First-principles data

1. Al<sub>4</sub>PAs<sub>3</sub> [No. 25], P<sub>As</sub><sup>0</sup> defect (site 1 of 2), cell size N<sub>atoms</sub> = 32: DFT-LDA theoretical largest energy gap near the Fermi level 1.230 eV, theoretical E<sub>gap</sub> (HOMO-LUMO) 1.230 eV
2. InAl<sub>4</sub>As<sub>4</sub>Sb [No. 44]: HSE06@PBE theoretical largest energy gap near the Fermi level 1.608 eV, theoretical E<sub>gap</sub> (HOMO-LUMO) 1.608 eV
3. ScAlN<sub>2</sub> [No. 160], V<sub>Sc</sub><sup>0</sup> defect, cell size N<sub>atoms</sub> = 28: DFT-LDA theoretical largest energy gap near the Fermi level 2.071 eV, theoretical E<sub>gap</sub> (HOMO-LUMO) 0.567 eV
4. SnGeO4 [Pmn21]: HSE06+D3(BJ) theoretical largest energy gap near the Fermi level 2.505 eV, theoretical E<sub>gap</sub> (HOMO-LUMO) 2.505 eV
5. InAlO<sub>3</sub> [No. 161], In<sub>Al</sub><sup>0</sup> defect, cell size N<sub>atoms</sub> = 40: WC theoretical largest energy gap near the Fermi level 2.361 eV, theoretical E<sub>gap</sub> (HOMO-LUMO) 2.361 eV
6. Mg<sub>4</sub>Se<sub>3</sub>Te [No. 156]: HSE06@PBE theoretical largest energy gap near the Fermi level 2.466 eV, theoretical E<sub>gap</sub> (HOMO-LUMO) 2.466 eV
7. Bi<sub>3</sub>AlO<sub>6</sub> [No. 146], Ge<sub>Bi</sub> defect (site 3 of 3), 1 out of 9: GGA-PBE theoretical largest energy gap near the Fermi level 1.891 eV, theoretical E<sub>gap</sub> (HOMO-LUMO) 0.423 eV
8. WMo<sub>3</sub>S<sub>6</sub>Se<sub>2</sub> [No. 156], S<sub>Se</sub><sup>0</sup> defect (next to 3 Mo), cell size N<sub>atoms</sub> = 36: PBE0@PBE theoretical largest energy gap near the Fermi level 1.729 eV, theoretical E<sub>gap</sub> (HOMO-LUMO) 1.729 eV
9. ScBiAl<sub>2</sub>O<sub>6</sub> [No. 146], Cd<sub>Bi</sub> defect, 1 out of 4: mBJ theoretical largest energy gap near the Fermi level 4.203 eV, theoretical E<sub>gap</sub> (HOMO-LUMO) 0.000 eV
10. InGaO3 [R32], neutral Ga-on-In antisite, 40-atom cell: GGA-PBEsol theoretical largest energy gap near the Fermi level 1.562 eV, theoretical E<sub>gap</sub> (HOMO-LUMO) 1.562 eV; vs measured: undoped InGaO3 (β-Ga2O3 type, C2/m): band gap 3.3 eV (approximate)
11. Ge<sub>3</sub>Si<sub>3</sub>N<sub>8</sub> [No. 166], Si<sub>Ge</sub><sup>0</sup> defect, cell size N<sub>atoms</sub> = 28: LAK theoretical largest energy gap near the Fermi level 2.813 eV, theoretical E<sub>gap</sub> (HOMO-LUMO) 2.813 eV
12. MnO [No. 166]: HSE theoretical largest energy gap near the Fermi level 2.955 eV, theoretical E<sub>gap</sub> (HOMO-LUMO) 2.955 eV, largest on-site spin moment 4.518 Bohr magnetons; vs measured: ordered moment 4.7 μB (NaCl type, rhombohedrally distorted, for Mn); MnO (manganosite, Fm-3m): band gap 3.6 eV